DFT results

formula	space group	method	net moment [μB/atom]
YPtHg	#62	r²SCAN	0.00
CrV5O10	#2	r2SCAN+U	0.69
CsYZnTe3	#160	r²SCAN	0.00
antifluorite K2O	Fm-3m	r2SCAN+rVV10	0.00
Sc2ClF5	#44	r2SCAN+rVV10	0.00
Ag2CoO2	#164	r²SCAN	0.03
BaCr2F7	#74	GGA-PBE	0.70
K3CuC4	#132	r²SCAN	0.00
In2WO4	#15	GGA-PBE	0.00
B2 ruthenium monoaluminide	-	GGA-PBE	0.00
magnesium metaborate	#15	r2SCAN+rVV10	0.00
CsMg4Sb3	#123	GGA-PBE	0.00